Calculated properties

the reaction H2* → 2 H* on Mo(321) precovered with 5.4 SiCl per nm², 1.11 nm² cell / optB88-vdW//rev-vdW-DF2 (remark: the same calculation in rev-vdW-DF2 missed its lab check on clean surfaces' barriers; an adsorbed state may be short-lived; it may split as it lands; the layer is metastable) / forward activation barrier from the adsorbed reactant 0.20 eV
surface reaction CH$_2$CH_ads → C$_2$H$_2$_ads + H_ads on single-crystal Rh(211) / rev-vdW-DF2 (remark: this method missed its lab check) / forward activation barrier from the adsorbed reactant 0.35 eV